PW6B95-D3(BJ)//ωB97X-D3(BJ) predicts that the gas-phase PtF6 + SiH2Cl2 ligand-exchange product complex before dissociation into PtClF5 and SiH2ClF (total spin 1) (remark: not checked against measurements; strong spin-orbit coupling is left out) has an enthalpy minus the summed enthalpies of the isolated reactants, all at 298 K of -176.8 kJ mol⁻¹.